- zircon-type ZrSiO4, interstitial W (W(i)) diffusion, path: the lowest for long-range travel along one line, charge +2: GGA-PBEsol (remark: a change of spin could lower the barrier; the supercell may bias an open shell's anisotropy; not checked against measurements) lowest principal component of the activation elastic dipole tensor, transition state minus the orientation average of the ground state (positive if the crystal expands) -4.5 eV, middle principal value of the elastic dipole difference between the transition state and the orientational average of the ground state, positive for expansion 4.1 eV, maximum eigenvalue of the elastic dipole difference P_saddle − ⟨Pgs⟩, with ⟨ ⟩ the average over orientations (positive = expansive) 9.0 eV
- rutile GeO2 in P4_2/mnm, interstitial Ta (Ta(i)) diffusion, path: the lowest for long-range travel along one line, charge +3: HSE06 hybrid DFT (remark: a rival form or path lies close; not checked against measurements) lowest principal component of the activation elastic dipole tensor, transition state minus the orientation average of the ground state (positive if the crystal expands) -17.6 eV, middle principal value of the elastic dipole difference between the transition state and the orientational average of the ground state, positive for expansion -5.3 eV, maximum eigenvalue of the elastic dipole difference P_saddle − ⟨Pgs⟩, with ⟨ ⟩ the average over orientations (positive = expansive) 6.1 eV
- beta-SiC, Sn–vacancy pair moving on the Si sublattice, path: the lowest for long-range travel, charge +1: r2SCAN meta-GGA (remark: not checked against measurements) lowest principal component of the activation elastic dipole tensor, transition state minus the orientation average of the ground state (positive if the crystal expands) 6.4 eV, middle principal value of the elastic dipole difference between the transition state and the orientational average of the ground state, positive for expansion 12.6 eV, maximum eigenvalue of the elastic dipole difference P_saddle − ⟨Pgs⟩, with ⟨ ⟩ the average over orientations (positive = expansive) 35.0 eV
- HfSiO4 in I4_1/amd, interstitial Ge (Ge(i)) diffusion, path: the lowest for long-range travel along one line, charge +4: r2SCAN meta-GGA (remark: depends on the cell's size; a rival form or path lies close; not checked against measurements) lowest principal component of the activation elastic dipole tensor, transition state minus the orientation average of the ground state (positive if the crystal expands) -6.7 eV, middle principal value of the elastic dipole difference between the transition state and the orientational average of the ground state, positive for expansion -4.4 eV, maximum eigenvalue of the elastic dipole difference P_saddle − ⟨Pgs⟩, with ⟨ ⟩ the average over orientations (positive = expansive) 7.0 eV
- AlAs, interstitial Ti (Ti(i)) diffusion, path: the lowest for long-range travel, charge +1: HSE06 hybrid DFT (remark: not checked against measurements) lowest principal component of the activation elastic dipole tensor, transition state minus the orientation average of the ground state (positive if the crystal expands) 2.7 eV, middle principal value of the elastic dipole difference between the transition state and the orientational average of the ground state, positive for expansion 7.2 eV, maximum eigenvalue of the elastic dipole difference P_saddle − ⟨Pgs⟩, with ⟨ ⟩ the average over orientations (positive = expansive) 7.2 eV
- zinc-blende ZnS in F-43m, Na migration by the interstitial mechanism, path: the lowest for long-range travel, charge +1: HSE06 hybrid DFT (remark: not checked against measurements) lowest principal component of the activation elastic dipole tensor, transition state minus the orientation average of the ground state (positive if the crystal expands) -1.5 eV, middle principal value of the elastic dipole difference between the transition state and the orientational average of the ground state, positive for expansion 4.4 eV, maximum eigenvalue of the elastic dipole difference P_saddle − ⟨Pgs⟩, with ⟨ ⟩ the average over orientations (positive = expansive) 9.3 eV